## Au<sub>4</sub>Li<sub>3</sub> [Immm, no. 71]
r²SCAN results
unit cell dimension a: 2.831 Å
b: 3.775 Å
c lattice constant: 20.35 Å
calculated density: 12.35 g cm⁻³
average nearest-neighbor distance ⟨d<sub>NN</sub>⟩: 2.715 Å
mean Li–neighbor distance (12 nearest neighbors): 2.800 Å

## Sc<sub>5</sub>NO<sub>5</sub> [C2/m, no. 12]
r²SCAN results
unit cell dimension a: 9.949 Å
b: 4.347 Å
c lattice constant: 6.234 Å
calculated density: 4.142 g cm⁻³
average nearest-neighbor distance ⟨d<sub>NN</sub>⟩: 2.152 Å
lattice angle β of the conventional cell: 108.6 degrees

## Fe<sub>5</sub>Al<sub>3</sub> [Cmmm, no. 65]
GGA-PBEsol results
unit cell dimension a: 5.621 Å
b: 7.970 Å
c lattice constant: 3.976 Å
calculated density: 6.716 g cm⁻³
average nearest-neighbor distance ⟨d<sub>NN</sub>⟩: 2.418 Å
mean Fe–neighbor distance (8 nearest neighbors): 2.433 Å

## Zn<sub>3</sub>GaAlN<sub>4</sub> [Cc, no. 9]
r²SCAN results
unit cell dimension a: 14.27 Å
b: 6.442 Å
c lattice constant: 5.643 Å
lattice angle β of the conventional cell: 100.8 degrees

## La<sub>2</sub>YRh<sub>4</sub>Sb<sub>3</sub> [P-4m2, no. 115]
r²SCAN results
unit cell dimension a: 4.425 Å
c lattice constant: 11.37 Å

## ScHfAg<sub>4</sub> [P4/mmm, no. 123]
r²SCAN results
unit cell dimension a: 3.532 Å
c lattice constant: 8.873 Å
calculated density: 9.823 g cm⁻³
average nearest-neighbor distance ⟨d<sub>NN</sub>⟩: 2.895 Å
shortest interatomic contact: 2.887 Å

## CaY2Cu2Al7 [R-3m], Cd substituting for Al (6-fold site), 1 in 28
r²SCAN results
unit cell dimension a: 5.527 Å
c lattice constant: 25.42 Å
average distance from the dopant site to its 6 nearest neighbors: 2.802 Å
lattice volume change on a per-atom basis: 0.651 %

## LaVOSe2 [C2/m], Co substituting for V (12-fold site), 1 in 6
r²SCAN results
unit cell dimension a: 11.69 Å
b: 3.905 Å
c lattice constant: 8.492 Å
average distance from the dopant site to its 2 nearest neighbors: 2.067 Å
lattice volume change on a per-atom basis: -0.138 %

## FrAuSe [Cmcm]
r²SCAN results
unit cell dimension a: 7.407 Å
b: 8.820 Å
c lattice constant: 7.108 Å

## cadmium iron oxide [I4<sub>1</sub>/amd, no. 141]
r²SCAN results
unit cell dimension a: 6.120 Å
c lattice constant: 8.823 Å

## FeNi4Zn3 [P4/mmm], Pt substituting for Ni (next to 4 Ni and 8 Zn), 12.5% Pt
GGA-PBEsol results
unit cell dimension a: 2.626 Å
c lattice constant: 13.53 Å
average distance from the dopant site to its 12 nearest neighbors: 2.606 Å
lattice volume change on a per-atom basis: 3.131 %

## Ti<sub>6</sub>Bi<sub>2</sub>N [P-3m1, no. 164]
r²SCAN results
unit cell dimension a: 5.973 Å
c lattice constant: 4.879 Å
calculated density: 7.923 g cm⁻³
average nearest-neighbor distance ⟨d<sub>NN</sub>⟩: 2.281 Å
shortest interatomic contact: 2.079 Å

## La<sub>2</sub>Cu<sub>2</sub>Ga [Immm, no. 71]
r²SCAN results
unit cell dimension a: 4.338 Å
b: 5.511 Å
c lattice constant: 9.184 Å
calculated density: 7.180 g cm⁻³
average nearest-neighbor distance ⟨d<sub>NN</sub>⟩: 2.807 Å
shortest interatomic contact: 2.597 Å

## OsO2Br2 [Fmmm]
r2SCAN+D3(BJ) results
unit cell dimension a: 5.245 Å
b: 5.247 Å
c lattice constant: 15.03 Å
calculated density: 6.137 g cm⁻³
average nearest-neighbor distance ⟨d<sub>NN</sub>⟩: 2.112 Å
mean Br NN distance: 2.499 Å

## α-BaZrP<sub>2</sub>O<sub>8</sub>, N substitutional on O (site 3 of 3), 1 out of 24
HSE results
unit cell dimension a: 8.710 Å
b: 5.345 Å
c lattice constant: 7.939 Å
average nearest-neighbor distance at the doped site: 1.636 Å
lattice volume change on a per-atom basis: 1.381 %

## NbMoS<sub>2</sub>Se<sub>2</sub> [Imm2, no. 44], I substitutional on S (next to 3 Nb), dopant: I, 12.5%
r2SCAN+rVV10 results
unit cell dimension a: 3.340 Å
b: 25.99 Å
c lattice constant: 5.774 Å
average distance from the dopant site to its 3 nearest neighbors: 2.837 Å
lattice volume change on a per-atom basis: 3.354 %

## MgLa<sub>2</sub>Pd<sub>3</sub>As<sub>4</sub> [P-4m2, no. 115], Ca substitutional on Mg, 1 out of 4
r²SCAN results
unit cell dimension a: 4.448 Å
c lattice constant: 10.43 Å
average distance from the dopant site to its 4 nearest neighbors: 2.787 Å
lattice volume change on a per-atom basis: 1.404 %

## HfSbTe [Immm, no. 71]
r²SCAN results
unit cell dimension a: 3.904 Å
b: 5.778 Å
c lattice constant: 13.53 Å
calculated density: 9.310 g cm⁻³
average nearest-neighbor distance ⟨d<sub>NN</sub>⟩: 2.895 Å
shortest interatomic contact: 2.817 Å

## vysotskite (palladium monosulfide), Cr substitutional on Pd (site 2 of 3), 1 out of 16
r²SCAN results
unit cell dimension a: 6.494 Å
c lattice constant: 6.628 Å
average distance from the dopant site to its 4 nearest neighbors: 2.401 Å
lattice volume change on a per-atom basis: 0.515 %

## InGa<sub>4</sub>AlP<sub>6</sub> [C2, no. 5], Cd substitutional on In, 1 out of 4
r²SCAN results
unit cell dimension a: 5.531 Å
b: 16.56 Å
c lattice constant: 5.531 Å
average distance from the dopant site to its 4 nearest neighbors: 2.509 Å
lattice volume change on a per-atom basis: -0.155 %

## wurtzite AlN [P63mc]
r²SCAN results
unit cell dimension a: 3.105 Å
c lattice constant: 4.975 Å
calculated density: 3.277 g cm⁻³
average nearest-neighbor distance ⟨d<sub>NN</sub>⟩: 1.887 Å
mean N–neighbor distance (4 nearest neighbors): 1.890 Å
measured: a = 3.11, c = 4.98 Å (wurtzite), density 3.26 g/cm³ (2H)

## AuGaTe<sub>2</sub> [P1, no. 1]
rVV10 results
unit cell dimension a: 4.442 Å
b: 7.463 Å
c lattice constant: 8.366 Å

## Hf<sub>2</sub>NbPd<sub>9</sub> [P4/mmm, no. 123], Ti substitutional on Hf, 1 out of 4
r²SCAN results
unit cell dimension a: 3.956 Å
c lattice constant: 11.88 Å
average distance from the dopant site to its 12 nearest neighbors: 2.793 Å
lattice volume change on a per-atom basis: -0.865 %

## Co<sub>3</sub>Ni<sub>2</sub>Cu<sub>2</sub> [R3m, no. 160], Al substitutional on Co (next to 9 Co and 3 Ni), dopant: Al, 8.33%
r²SCAN results
unit cell dimension a: 2.479 Å
c lattice constant: 43.27 Å
average distance from the dopant site to its 12 nearest neighbors: 2.491 Å
lattice volume change on a per-atom basis: 0.807 %

## chalcopyrite CuGaSe2 [I-42d], B substituting for Ga, 1 in 10
r²SCAN results
unit cell dimension a: 5.569 Å
c lattice constant: 10.98 Å
average distance from the dopant site to its 4 nearest neighbors: 2.116 Å
lattice volume change on a per-atom basis: -2.437 %

## Cu3AsS4 [P-43m], P substituting for S, 1 in 16
r²SCAN results
unit cell dimension a: 5.255 Å
average distance from the dopant site to its 4 nearest neighbors: 2.240 Å
lattice volume change on a per-atom basis: -0.062 %

## InGa5Sb6 [P-4m2], Al substituting for Ga (site 3 of 3), 1 in 10
r²SCAN results
unit cell dimension a: 4.386 Å
c lattice constant: 18.66 Å
average distance from the dopant site to its 4 nearest neighbors: 2.678 Å
lattice volume change on a per-atom basis: 0.192 %

## Ta<sub>5</sub>Nb<sub>3</sub>C<sub>8</sub> [P4/mmm, no. 123]
r²SCAN results
unit cell dimension a: 6.320 Å
c lattice constant: 4.470 Å

## PbN₂S₂ [P2₁2₁2₁], Cl dopant on a S site (1-fold site), substitution level 1/16
r2SCAN+rVV10 results
unit cell dimension a: 4.172 Å
b: 7.591 Å
c lattice constant: 12.38 Å
average nearest-neighbor distance at the doped site: 1.744 Å
lattice volume change on a per-atom basis: 0.288 %

## RhAl3 [P42/mnm], Ga substituting for Al (2-fold site), 1 in 24
r²SCAN results
unit cell dimension a: 6.517 Å
c lattice constant: 6.367 Å
average distance from the dopant site to its 2 nearest neighbors: 2.473 Å
lattice volume change on a per-atom basis: 0.074 %

## SnGeSi10 [P3m1], As substituting for Si (site 9 of 10), 1 in 40
r²SCAN results
unit cell dimension a: 3.932 Å
c lattice constant: 19.25 Å
average distance from the dopant site to its 4 nearest neighbors: 2.483 Å
lattice volume change on a per-atom basis: 0.230 %

## CaMnF<sub>6</sub> [Fm-3m, no. 225], Ga substitutional on Mn, 1 out of 4
r²SCAN results
unit cell dimension a: 8.146 Å
lattice volume change on a per-atom basis: 1.426 %